Calculated properties

At the GGA-PBE level, Ge1 N2 Zn1 in R3m, No. 160 (remark: doubtful: it includes the strain energy of another functional's geometry) shows a ΔEf of 0.0 eV atom⁻¹.
According to PET-MAD-S 1.6+D3(BJ) (machine-learned potential), S4 Se4 Sn3 Zr1 in P3m1, No. 156 has a ΔEf of -0.8 eV atom⁻¹.
According to GGA-PBEsol, ScHg2SbO6 in Fm-3m has a ΔEf of -1.3 eV atom⁻¹.
According to PET-OMat-S (machine-learned potential), As4 Ga1 In3 in R3m, No. 160 has a ΔEf of -0.2 eV atom⁻¹.